DFT results

## In5AlP6 (P-4m2)
DFT-LDA results
remark: doubtful: it includes the strain energy of another functional's geometry
E_form: -0.28 eV/atom

## Cr2PBi (P-6m2)
GGA-PBE results
E_form: 0.07 eV/atom

## TaSbSe5 (I4mm)
revTPSS results
remark: doubtful: it includes the strain energy of another functional's geometry
E_form: 0.06 eV/atom

## Ti2Ta2VN5 (I4mm)
RPBE results
remark: doubtful: it includes the strain energy of another functional's geometry
E_form: -1.07 eV/atom

## Pb2TiSnO6 (P4/mmm)
SevenNet-0 (machine-learned potential) results
E_form: -1.86 eV/atom

## GaAlAsSb (R3m)
rSCAN results
E_form: -0.33 eV/atom

## GeSi9 (I-4m2)
TPSS results
remark: doubtful: it includes the strain energy of another functional's geometry
E_form: 0.01 eV/atom

## Hg3S2Se (Cc)
revPBE results
E_form: -0.33 eV/atom

## NiPtTe2 (P-3m1)
r²SCAN results
remark: doubtful: it includes the strain energy of another functional's geometry
E_form: -0.17 eV/atom

## HfZr2TiSe8 (P-42m)
GGA-PBE results
E_form: -1.00 eV/atom

## LiSnNO (Pca2_1)
GGA-PBEsol results
E_form: -1.01 eV/atom

## ZnAlC (F-43m)
GGA-PBEsol results
E_form: 0.80 eV/atom

## Ga4Al3N7 (R3m)
GGA-PBEsol results
E_form: -0.99 eV/atom

## MgCdAl4O8 (F-43m)
SevenNet-l3i5 (machine-learned potential) results
E_form: -2.69 eV/atom

## PbCdTe2O6 (Pm)
GGA-PBEsol results
E_form: -1.08 eV/atom

## CsYSn2O6 (I-42m)
GGA-PBE results
E_form: -1.73 eV/atom